Computed values

Calculations on a surface Si atom (bonded to 3 N, and to C of the adsorbate; 0.2 Å below the adsorbate-free surface's top heavy atom; one of 3 alike) beside reacted InMe3 (split into In (on N) and 3 × CH3 (on Si)) on adsorbate-free β-Si₃N₄(0001) (adsorbate coverage of 0.67 per nm²) with r2SCAN on r2SCAN+rVV10 geometries (remark: the surface is metastable, as it has a lower form; other products may be lower) yield a ground-state partial charge on Si from Bader analysis of 2.98 e and a Q_Bader of Si (final state, incl. core-hole charge) of 2.60 e.

With r2SCAN on r2SCAN+rVV10 geometries, we obtain for a surface Si atom (bonded to 3 Si, and to C of the adsorbate; 0.4 Å below the adsorbate-free surface's top heavy atom) beside intact adsorbed HCOOH on clean Si(100)-p(2×2) with buckled dimers (adsorbate coverage of 0.85 per nm²) (remark: at best metastable, as a reacted form is lower) a ground-state partial charge on Si from Bader analysis of 0.48 e and a Q_Bader of Si (final state, incl. core-hole charge) of -0.91 e.

With r2SCAN on r2SCAN+rVV10 geometries, we obtain for a Si atom (in C3H9NSi; bonded to N and C, and to O of the surface) of the adsorbed product of the step O-SiMe2(NMe2)* + H → O-SiMe(NMe2)* + CH4 (earlier: SiMe2(NMe2)2 binds at O-H and loses NMe2 as HNMe2) on α-cristobalite SiO₂(101) with 4.9 Q³ silanols/nm² (adsorbate coverage of 0.61 per nm²) (remark: the product may have lower forms) a ground-state partial charge on Si from Bader analysis of 2.23 e, a Q_Bader of Si (final state, incl. core-hole charge) of 2.03 e, a site-resolved Si spin moment in the electronic ground state of 0.27 μ_B, a spin moment on the silicon atom in the core-hole final state of 0.27 μ_B and a core-hole-induced increase in the adsorbate's Bader electron count (overestimates CT) of 0.26.